Computed values

PBEsol run on Co4PtAl5 in P4/mmm, +1.12% shear strain between [110] and [001] finished: min. optical phonon freq. at Γ (imag. as negative) = 61.99 cm⁻¹
r2SCAN+SOC run on Ga2 In2 N3 Sb1 in Pm, no. 6 finished: ΔHf = 0.0 eV/atom